Computed values

Calculations on Hf₂Nb₂SeS₃Te₄ (P1, No. 1) with r2SCAN+D3(BJ) yield a density ρ of 6.733 g/cc, a mean nearest-neighbour distance of 2.607 Å, a length of lattice vector a of 7.312 Å, a b-axis length of 7.319 Å, a lattice parameter c of 7.329 Å and a Se–neighbour distance averaged over the 3 closest atoms of 2.618 Å.
With hybrid DFT (HSE06), we obtain for Mn substituting for Nb in tetragonal YNbO4 (I41/a) (1 in 10) a substitution energy E_sub of 6.37 eV.
Calculations on a neutral Li interstitial in Ba2Zr6O13 (C2/m) (42-atom cell, from the pure elements) with vdW-DF2 (remark: doubtful: it includes the strain energy of another functional's geometry) yield an energy of formation of 0.23 eV.
Calculations on a neutral vacant Hg site (site 3 of 3) in CdHg₅S₆ (P1, No. 1) (24 atoms per supercell) with MS0 yield a net spin magnetization integrated over the cell of 0.000 μ_B and a largest atomic spin magnetic moment of 0.114 μ_B.
With DFT (r2SCAN), we obtain for RuIn₂ (P4/mmm, No. 123) a length of lattice vector a of 4.555 Å, a lattice parameter c of 3.045 Å, a density ρ of 8.693 g/cc, a mean nearest-neighbour distance of 2.739 Å and an In–neighbour distance averaged over the 10 closest atoms of 2.993 Å.
Calculations on a neutral Sn vacancy in La5SnGe2 (Fmmm) (32-atom cell, from the pure elements) with DFT-PBEsol yield an energy of formation of 3.34 eV.
With DFT (r2SCAN), we obtain for a neutral vacant Cu site (4-fold site) in Sr₂AgCu₃Sb₄ (P4̄m2, No. 115) (30 atoms per supercell) an average DOS within approximately ±0.4 eV of the Fermi level of 0.348 states/eV per atom.
Calculations on the (101̄0) surface of In₅Sn (R32, No. 155) (d_slab = 6.6 Å) with HSEsol (remark: doubtful: it includes the strain energy of another functional's geometry) yield a surface energy σ of 0.43 J/m^2.
With DFT (r2SCAN), we obtain for Ca₂PdZn₃Al₄ (P4̄m2, No. 115) a length of lattice vector a of 4.135 Å and a lattice parameter c of 11.13 Å.
With MACE-MPA-0 (machine-learned potential), we obtain for CaPt₂Au₄ (I4/mmm, No. 139) a G_VRH of 27.17 GPa, an E_VRH of 75.64 GPa, an elastic stiffness c11 of 139.0 GPa, an elastic stiffness c12 of 117.4 GPa, an elastic stiffness c13 of 83.64 GPa and an elastic stiffness c33 of 205.7 GPa.
Calculations on a (100)-oriented slab of Ir₄Al (roughly 9 Å in thickness, a {310} face of the cubic parent, outermost iridium substituted with cobalt) with HSE12s yield a calculated band-gap energy of 0.00 eV.
With hybrid DFT (HSE06), we obtain for a Pb substitutional on Sb in Hf₆IrSb₂ (P31m, No. 157) (1 of 6 replaced) an average DOS within approximately ±0.4 eV of the Fermi level of 0.484 states/eV per atom.
Calculations on the (110) surface of Ca₂CdAs₂ (Cmc2₁, No. 36) (d_slab = 12.4 Å) with r2SCAN+SOC (remark: doubtful: it includes the strain energy of another functional's geometry) yield a surface energy σ of 0.99 J/m^2.
With hybrid DFT (HSE06), we obtain for Pb substituting for Ga in ZrNi4Ga (F-43m) (1 in 4) an average DOS within approximately ±0.4 eV of the Fermi level of 0.595 states/eV per atom.
With LAK, we obtain for La2PoTe (P4/mmm) an average DOS within approximately ±0.4 eV of the Fermi level of 0.652 states/eV per atom.
With DFT-PBEsol, we obtain for the (100) surface of MgTl₂SiTe₄ (I4̄2m, No. 121) (d_slab = 4.2 Å) a surface energy σ of 0.23 J/m^2.
Calculations on a two-dimensional structure of uranyl metaborate with hybrid DFT (HSE06) yield a conduction band minimum below the vacuum level of 4.33 eV.
With DFT (r2SCAN), we obtain for the (112̄0) surface of Ba₂TlPCl₂ (P6̄m2, No. 187) (d_slab = 6.6 Å) a surface energy σ of 0.44 J/m^2.
Calculations on the (001) surface of La2WN4 (Fddd) (13.1 Å film) with r2SCAN+SOC yield a conduction band minimum below the vacuum level of 3.53 eV.
With MACE-MPA-0 (machine-learned potential), we obtain for the (112̄0) surface of WMoSi₂C₄ (P3m1, No. 156) (d_slab = 4.6 Å) a surface energy σ of 2.22 J/m^2.
Calculations on the (110) surface of V3Al (Fm-3m) (6.4 Å film) with DFT-PBEsol yield a work function Φ of 4.60 eV.
With SOGGA, we obtain for Ni₂As (Fm3̄m, No. 225) an E_f of -0.24 eV/atom.
Calculations on a (101) film of ZrCo2Ni4 (about 11 Å thick (on the ordered crystal's own axes), with Au for the outermost Ni) with DFT-PBEsol yield a mean nearest-neighbour distance of 2.355 Å, a distance between the outermost atomic planes of 10.30 Å and a substituent–host nearest-neighbor distance in the film of 2.443 Å.
Calculations on a Zn substitutional on Pd (site 2 of 4) in YMn₂Pd₉ (P4/mmm, No. 123) (1 of 18 replaced) with DFT (r2SCAN) (remark: not the ground state) yield an average DOS within approximately ±0.4 eV of the Fermi level of 0.577 states/eV per atom, a spin polarization around the Fermi energy of -4.70 %, a net spin magnetization integrated over the cell of 18.24 μ_B and a largest atomic spin magnetic moment of 4.263 μ_B.